Computed values

Within r²SCAN, an O atom (bonded to 3 In and 1 Ga; 3.94 Å from the defect) at interstitial H (charge -1; as a hydroxyl; nearest metals In at 2.7 Å, In at 2.7 Å, In at 3.0 Å, In at 3.3 Å and In at 3.5 Å) in amorphous In-Ga-Zn-O (In:Ga:Zn = 3:1:1) (remark: not checked against measurements; a learned potential made the glass; it may ionize in a larger cell; metals trap two of the electrons, and in HSE06 such forms are almost never as stable as charge +1; without the cell's charged background, about 0.2 eV higher per unit of positive charge; with the core hole its sign may differ) is found to have an initial-state O 1s core-level binding energy shift relative to the O average in the defect-free film of 0.14 eV and a ΔEB(O 1s, initial state) with respect to the same site in the defect-free cell of 0.01 eV.

Within HSE, the F_O-Li_Zn complex in ZnGaInO4 (P2/m, monoclinic) (ordered cations, ground-state configuration in each charge state) (remark: the supercell may bias an open shell's anisotropy; not checked against measurements) is found to have a gradient of formation energy against tensile biaxial strain, (001) plane, charge +2, p-type limit (EF at VBM) of 65 meV/% and a dE^f/dε under [100] uniaxial tension, charge state +2, EF = EV of -2 meV/%.

Within scalar-relativistic r2SCAN, a pair of neutral Kr and Hf atoms in vacuum (lowest electronic state found, unrestricted calculation) is found to have a net number of unpaired spins at a separation of 3 Å of 2, a net number of unpaired spins at a separation of 3.25 Å of 2 and a net number of unpaired spins at a separation of 3.5 Å of 2.

The reaction [C3H7O]* + MoO2Cl2 → Cl* + [C3H7O]MoO2Cl at a full inhibitor layer of isopropanol (bound by iPrOH + OH* → C3H7O* + H2O; 3.6 per nm²), less one molecule per cell, on amorphous Al2O3 with 7.2 OH/nm² (surface cell area 1.11 nm²) was studied in optB88-vdW//r2SCAN+rVV10 (remark: not checked against measurements; an unconfirmed saddle; one patch of a glass that a learned potential made; the slab has a lower form), where its apparent activation energy relative to the separated reactants equals -0.42 eV and its transition-state energy relative to the adsorbed state equals 0.83 eV.